DFT results

When In2SbAs [F-43m] is calculated with PBE+D3(BJ) (remark: doubtful: it includes the strain energy of another functional's geometry), the heat of formation is -0.1 eV per atom.
We ran MACE-MPA-0 (machine-learned potential) on BeZnSeTe [R3m] and found that its heat of formation is -0.6 eV per atom.
When ordered Sc0.5Al0.5N [R-3m] is calculated with PBE (remark: doubtful: it includes the strain energy of another functional's geometry), the heat of formation is -1.5 eV per atom.
We ran rVV10 on Ga2NP [P3m1] and found that its heat of formation is -0.2 eV per atom.